DFT results

| crystal | space group | system | method | remark | result |
|---|---|---|---|---|---|
| KO3Br | R3m | (11-20) surface, 17.8 Å film | DFT-PBEsol | - | surface energy 0.16 J/m² |
| Mg2Pb | Fm-3m | - | DFT-r2SCAN | doubtful | density of states within about 0.4 eV of the Fermi level 0.075 states/eV per atom |
| Cd2HgS3 | P3m1 | -1% biaxial strain in the (0001) plane ({111} of the parent cubic lattice) | DFT-PBE | - | lattice constant a 4.171 Å; lattice constant c 10.39 Å |
| CdBiS2Br (100) surface | C2/m | slab thickness = 13.2 Å | DFT (LDA) | - | electron affinity 4.63 eV |
| Li4NaF5 | I4/mmm | Li-site Zn (site 1 of 2), 1 out of 20 | MACE-MPA-0+D3(BJ) (machine-learned potential) | - | substitution energy 2.46 eV |
| SnSb (100) surface | I-4m2 | slab thickness = 11.9 Å | MACE-MPA-0 (machine-learned potential) | - | surface energy 0.28 J/m² |
| orthorhombic Ni2Ge (010) surface | - | slab thickness = 7.7 Å | DFT-PBE | - | mean distance to the nearest neighbour 2.386 Å; distance between the film's outermost nuclei 6.095 Å; shortest distance between two atoms 2.358 Å |
| BaHfAl4 | R3m | at a (111) biaxial strain of +1% | DFT-PBEsol | - | density of states within about 0.4 eV of the Fermi level 0.604 states/eV per atom |